Computed values

We ran r2SCAN on NdAgPb (P63mc) and found that its Pb 6p orbital occupancy per atom is 3.2 and its DOS-weighted average of E − E_F over occupied Pb 6p states is -2.25 eV.

We ran r2SCAN on Pd3CuGe2 (Ibam) and found that its Pd 4d orbital occupancy per atom is 9.3, its DOS-weighted average of E − E_F over occupied Pd 4d states is -3.77 eV, its Cu 3d orbital occupancy per atom is 9.7, its DOS-weighted average of E − E_F over occupied Cu 3d states is -3.64 eV, its Ge 4s orbital occupancy per atom is 1.5 and its DOS-weighted average of E − E_F over occupied Ge 4s states is -9.47 eV.

When orthorhombic Ba3In3Sn8 (Immm) is calculated with r2SCAN, the Ba 5p orbital occupancy per atom is 6.0, the DOS-weighted average of E − E_F over occupied Ba 5p states is -14.38 eV, the In 5s orbital occupancy per atom is 1.4, the DOS-weighted average of E − E_F over occupied In 5s states is -4.72 eV, the In 5p orbital occupancy per atom is 1.9 and the DOS-weighted average of E − E_F over occupied In 5p states is -3.29 eV.

We ran r2SCAN on monoclinic CoGe2Sr2 (C2/m) and found that its Co 3d orbital occupancy per atom is 7.8, its DOS-weighted average of E − E_F over occupied Co 3d states is -2.21 eV, its Ge 4s orbital occupancy per atom is 1.7, its DOS-weighted average of E − E_F over occupied Ge 4s states is -8.23 eV, its Ge 4p orbital occupancy per atom is 3.6 and its DOS-weighted average of E − E_F over occupied Ge 4p states is -2.01 eV.

When monoclinic FLiO4SiSr2 (P2_1/m) is calculated with r2SCAN, the Si 3p orbital occupancy per atom is 0.9, the DOS-weighted average of E − E_VBM over occupied Si 3p states is -3.40 eV, the O 2p orbital occupancy per atom is 5.3, the DOS-weighted average of E − E_VBM over occupied O 2p states is -1.87 eV, the F 2p orbital occupancy per atom is 5.8 and the DOS-weighted average of E − E_VBM over occupied F 2p states is -3.23 eV.

When Zr4AgIn3 (I4/mmm) is calculated with r2SCAN, the Zr 4d orbital occupancy per atom is 3.1, the DOS-weighted average of E − E_F over occupied Zr 4d states is -1.53 eV, the Ag 4d orbital occupancy per atom is 9.7, the DOS-weighted average of E − E_F over occupied Ag 4d states is -5.08 eV, the In 5s orbital occupancy per atom is 1.1 and the DOS-weighted average of E − E_F over occupied In 5s states is -6.11 eV.

When Cm5O4(SeO3)2Cl3 (C2/m) is calculated with r2SCAN, the occupation number n_6d per Cm atom is 1.1, the occupied Cm 6d band center relative to the VBM is -3.41 eV, the occupation number n_5f per Cm atom is 7.1, the occupied Cm 5f band center relative to the VBM is -1.34 eV, the Se 4p orbital occupancy per atom is 2.0 and the DOS-weighted average of E − E_VBM over occupied Se 4p states is -6.18 eV.

When tetragonal CaP2Pd4Sn (P4/mmm) is calculated with r2SCAN, the P 3p orbital occupancy per atom is 3.8 and the DOS-weighted average of E − E_F over occupied P 3p states is -4.65 eV.